Simulation summary

In vacancy near the interface of Al2O3 on In-terminated InP(001), interface 1, upper (001) surface of InP, cation-terminated, adjoining Al2O3: site 1.2 Å within InP, bonded to 2 O + 2 P by TASK (remark: one site in one model; a metastable level in HSE06; the defect moves or rebonds away from this site; includes a wider rearrangement of the stack; not converged with the cell's size; the same calculation in HSE06 missed its lab check) => defect transition level (+1/0) above EV of InP 1.09 eV